Calculated properties

Within DFT (PBE), NiCdZn2O4 [Cm, No. 8] is found to have a density of states within about 0.2 eV of the Fermi level of 0.296 states/eV per atom, a spin polarisation near the Fermi level of -95.15 % and a largest spin moment on one atom of 1.553 μB. Within DFT-LDA, rock-salt ScN [Fm-3m] (+1.6% biaxial strain in the (001) plane) is found to have a density of states within about 0.2 eV of the Fermi level of 0.029 states/eV per atom. Within WC, GePb3C6 [Cm, No. 8] is found to have a density of states within about 0.2 eV of the Fermi level of 0.279 states/eV per atom. Within DFT (PBE), Sr2HfRuO6 [I4/m, No. 87] (biaxially strained by -1% in the (100) plane) is found to have a density of states within about 0.2 eV of the Fermi level of 0.277 states/eV per atom, a spin polarisation near the Fermi level of -98.30 %, a largest spin moment on one atom of 1.399 μB, an energy relative to the unstrained cell of 2.723 meV/atom and a mean in-plane stress, positive in tension of -3.213 GPa. Within DFT (PBE), Ag4CuNiSn2 [Pm, No. 6] (biaxially strained by +1.6% in the (100) plane) is found to have a density of states within about 0.2 eV of the Fermi level of 0.366 states/eV per atom, an energy relative to the unstrained cell of 2.336 meV/atom and a mean in-plane stress, positive in tension of 1.421 GPa. AlB2-type molybdenum diboride was studied in SCAN, where its density of states within about 0.2 eV of the Fermi level equals 0.472 states/eV per atom and its mean Fermi velocity equals 6.787 10⁵ m/s. Within DFT (PBE), TiVMoN3 [P3m1, No. 156] (at 6 gigapascals) is found to have a density of states within about 0.2 eV of the Fermi level of 0.518 states/eV per atom. Within DFT (PBEsol), elemental silver [Im-3m, No. 229] is found to have a density of states within about 0.2 eV of the Fermi level of 0.279 states/eV per atom, a mean Fermi velocity of 13.76 10⁵ m/s, an elastic constant C11 of 108.5 GPa, an elastic constant C12 of 119.4 GPa and an elastic constant C44 of 67.38 GPa. NbAs2 [C2/m] (+3% shear strain between [010] and [100]) was studied in vdW-DF-C09 (remark: doubtful), where its density of states within about 0.2 eV of the Fermi level equals 0.092 states/eV per atom. Within DFT (PBEsol), CoAgGe2 [Pmn21] (at 3 GPa) is found to have a density of states within about 0.2 eV of the Fermi level of 0.386 states/eV per atom. CoAl7 [P-6m2] was studied in DFT (PBE), where its density of states within about 0.2 eV of the Fermi level equals 0.435 states/eV per atom, its spin polarisation near the Fermi level equals -10.95 % and its largest spin moment on one atom equals 0.458 μB. Within MS2, WReSSe3 [P3m1] is found to have a density of states within about 0.2 eV of the Fermi level of 0.464 states/eV per atom. Within LAK, MnCo3 [Pm-3m, No. 221] (remark: not the ground state; doubtful) is found to have a density of states within about 0.2 eV of the Fermi level of 1.826 states/eV per atom and a mean Fermi velocity of 2.325 10⁵ m/s. Within r²SCAN+D3(BJ), Ga3NAs2 [P3m1, No. 156] is found to have a density of states within about 0.2 eV of the Fermi level of 0.091 states/eV per atom. Within r²SCAN+rVV10, SrFeCO2 [P4/mmm, No. 123] (uniaxial [001] strain of +1.5%) is found to have a density of states within about 0.2 eV of the Fermi level of 0.228 states/eV per atom, a spin polarisation near the Fermi level of 14.48 % and a largest spin moment on one atom of 2.961 μB. Within DFT (PBEsol), Hf5CN4 [I4/mmm] (-3% uniaxial strain along [110]) is found to have a density of states within about 0.2 eV of the Fermi level of 0.266 states/eV per atom. Within DFT (PBE), ZrHfSi2 [Pmmm, No. 47] is found to have a density of states within about 0.2 eV of the Fermi level of 0.462 states/eV per atom and a mean Fermi velocity of 4.021 10⁵ m/s. SnCu [R-3m, No. 166] was studied in DFT (PBE), where its density of states within about 0.2 eV of the Fermi level equals 0.376 states/eV per atom and its mean Fermi velocity equals 11.94 10⁵ m/s. SrPt2As2 [P4/nmm, No. 129] was studied in DFT (PBEsol) (remark: doubtful), where its density of states within about 0.2 eV of the Fermi level equals 0.619 states/eV per atom. Within DFT (PBE), hcp Co [P63/mmc] (-1% uniaxial strain along [0001]) is found to have a density of states within about 0.2 eV of the Fermi level of 0.794 states/eV per atom, a mean Fermi velocity of 3.895 10⁵ m/s, a spin polarisation near the Fermi level of -62.09 % and a largest spin moment on one atom of 1.667 μB. As measured, unstrained Co (P63/mmc) has an ordered moment of 1.72 μB (for Co, 0 K, neutron diffraction). Within DFT (PBEsol), OsFe5Pt2 [Cmmm] is found to have a density of states within about 0.2 eV of the Fermi level of 1.220 states/eV per atom, a spin polarisation near the Fermi level of -1.10 % and a largest spin moment on one atom of 2.635 μB. BaFe2PAs [I4mm] (+3.6% uniaxial strain along [110]) was studied in DFT-LDA, where its density of states within about 0.2 eV of the Fermi level equals 0.549 states/eV per atom. Within r2SCAN meta-GGA, Ni2GeSi [Pmc2_1, No. 26] (biaxially strained by +3% in the (001) plane) is found to have a density of states within about 0.2 eV of the Fermi level of 0.333 states/eV per atom, an energy relative to the unstrained cell of 16.96 meV/atom and a mean in-plane stress, positive in tension of 6.602 GPa. Within optB88-vdW, SnHgSeTe [R3m, No. 160] is found to have a density of states within about 0.2 eV of the Fermi level of 0.437 states/eV per atom and a mean Fermi velocity of 6.751 10⁵ m/s.